First-principles data

* La₄N₂S₃ (C2/c): DFT-r2SCAN electron mass (at 9° from [101]) 0.77 m_e, electron mass (at 28° from [10−1]) 0.85 m_e, electron mass (along b) 3.8 m_e